First-principles data

fluorinated bixbyite Y2O3(111), with 9.3 F per nm², surface Y atom (bonded to 3 O and 3 F; 1.0 Å below the surface's top heavy atom; one of 2 alike) | r2SCAN+rVV10 (remark: one of several forms of this termination) | shortest bond length Y-O: 2.18 Å | longest bond length Y-O: 2.25 Å | shortest bond length Y-F: 2.30 Å | longest bond length Y-F: 2.41 Å